compound  system  theory  remark  energy relative to 0.5 perovskite SrTiO3 + 0.5 perovskite LaAlO3 [meV per formula unit]
a (110) superlattice of perovskite SrTiO3 and LaAlO3  2 and 2 cation planes in turn, stress-free  PBEsol  not checked against measurements  28.6